Calculated properties

formula & space group & case & theory & remark & result \\
\hline
ZrIrCuAl & F-43m & - & r2SCAN meta-GGA & - & density of states within about 0.2 eV of the Fermi energy 0.666 states/eV per atom; mean Fermi velocity ⟨vF⟩ 3.703 10⁵ m/s; Hill shear modulus 35.46 GPa; polycrystalline Young's modulus (Hill) 99.78 GPa; elastic stiffness coefficient c11 214.7 GPa; elastic stiffness coefficient c12 160.8 GPa \\
Ga₂In₂As₂PSb & No. 3 & - & DFT (PBEsol) & - & ΔEf -0.18 eV/atom \\
V₃In & No. 123 & - & DFT (PBEsol) & - & volume per atom 14.8 Å³ per atom \\
Ta₂Se₃ & No. 11 & -3% biaxial strain in the (010) plane & DFT-LDA & - & theoretical E_gap 0.00 eV \\
SrCaRh₄Sn₄ & No. 65 & -1.5% uniaxial strain along [001] & DFT (PBEsol) & - & density of states within about 0.2 eV of the Fermi energy 0.394 states/eV per atom; total energy per atom referenced to zero strain 1.948 meV/atom; uniaxial tensile stress (negative in compression) -1.861 GPa \\
Zr₅Mo & No. 12 & - & DFT (PBEsol) & without LO-TO splitting & highest phonon wavenumber at q = 0 (without LO–TO splitting) 197 1/cm \\
Ag2PbSeTe2 & Cmc21 & - & HISS & - & volume per atom 32.4 Å³ per atom \\
KMgBO₃ & No. 15 & - & DFT (PBEsol) & - & Hill shear modulus 40.91 GPa; polycrystalline Young's modulus (Hill) 103.5 GPa; Voigt-Reuss-Hill Poisson ratio ν_VRH 0.265; longitudinal acoustic velocity (polycrystalline average) 6.623 km/s; vt (polycrystal) 3.747 km/s \\
ZrTiS₄ & No. 74 & - & PET-OMAD-S (machine-learned potential) & - & ΔEf -1.45 eV/atom \\
Ba₂Ga₃Si & No. 191 & - & HISS & - & volume per atom 27.7 Å³ per atom \\
Ge₅Si₂C & No. 156 & +1.5% uniaxial strain along [11-20] & DFT (PBEsol) & - & lowest zone-centre optic mode frequency (negative when imaginary) 57.19 1/cm \\
Na₂HfF₆ & No. 189 & - & HSE06+BSE & - & Eb^exc of the direct-exciton ground state 2.459 eV; lowest dipole-allowed exciton energy 7.983 eV; refractive index at 589 nm including excitonic effects 1.589 \\